Calculated properties

DFT-r2SCAN run on Sb at an Ta site in a-Ta50C25N25, averaged over sites (remark: not checked against measurements; a learned potential made the glass; only 1 site gave a value; sites were chosen for an easy hop of the host's atom) finished: barrier to hop into a neighbouring Ta vacancy = 0.65 eV
r2SCAN+rVV10//rev-vdW-DF2 run on solid Zn(C11H22N2OPS)2 (C11H22N2OPS has SMILES CC(C)P([S-])(=NC(=O)N1CCCC1)C(C)C), molecular crystal, SG P-1, 2 f.u./primitive cell (remark: the same calculation in rev-vdW-DF2 missed its lab check on differences between like compounds; melting and decomposition are ignored; a very soft mode may overstate the entropy and pressure) finished: log10 of the vapor pressure in Pa (225 °C) = 0.4, log10 of the vapor pressure in Pa (275 °C) = 2.3, log10 of the vapor pressure in Pa (325 °C) = 3.9
r2SCAN on r2SCAN+rVV10 geometries run on bare monoclinic HfO2(001), F atom (bonded to Si) of intact adsorbed SiF4, coverage 0.95 per nm² (remark: the surface is metastable, as it has a lower form; at best metastable, as a reacted form is lower; a bond of the surface opens) finished: Bader charge of F (ground state) = -0.81 e, Bader charge of F (with the core hole, counting its charge) = 0.02 e, adsorbate's gain of Bader electrons with the core hole (which overstates the charge transfer) = 0.16
PBEsol with a finer k-mesh on r2SCAN+rVV10 geometries run on wurtzite-phase AlN(0001) layer between two platinum (111) contacts held at the same potential, 8 cation planes thick, fcc Pt strained to fit the film, abrupt single-domain model, with 1 N added for each outermost cation at its top interface, polarized toward the top interface (remark: the same calculation in HSE06 missed its lab check; an electrode reconstructed) finished: electron barrier (interface that the polarization points away from) = 2.93 eV, electron barrier (interface that the polarization points toward) = 1.87 eV, hole barrier (interface that the polarization points away from) = 1.26 eV, hole barrier (interface that the polarization points toward) = 2.32 eV